Compound  Theory  Remark  Activation barrier from the adsorbed reactant [eV]
elementary step CH<sub>2</sub>C(O)CHC(CH<sub>2</sub>)O* + * → CH<sub>2</sub>C(O)CHC(CH)O* + H* on Mo(321)  r2SCAN+rVV10//rev-vdW-DF2  the same calculation in rev-vdW-DF2 missed its lab check  0.46
SiHN(C(CH<sub>3</sub>)(NCH<sub>3</sub>))(CH<sub>3</sub>)* → SiN(C(CH<sub>3</sub>)(NCH<sub>3</sub>))(CH<sub>3</sub>)* + H* on the Ru(10-15) surface  rev-vdW-DF2  this method missed its lab check  0.03